DFT results

| Crystal | Space group | Theory | Harmonic average of the effective mass of holes over crystal directions [m0] |
|---|---|---|---|
| Y2HgZrO6 | P21/c | DFT (PBEsol) | 1.541 |